Simulation summary

r2SCAN meta-GGA predicts that monoclinic Ca<sub>5</sub>SrO<sub>6</sub> in #12 has a shear modulus of 76 GPa and a Young's modulus of 186 GPa.
r2SCAN meta-GGA predicts that tetragonal InMg<sub>2</sub>AgTe<sub>4</sub> in #121 has a shear modulus of 14 GPa and a Young's modulus of 36 GPa.
r2SCAN meta-GGA predicts that CsCl-type AlIr has a shear modulus of 131 GPa and a Young's modulus of 334 GPa.
r2SCAN meta-GGA gives tetragonal Sc<sub>3</sub>S<sub>4</sub> in #139 a shear modulus of 60 GPa and a Young's modulus of 148 GPa.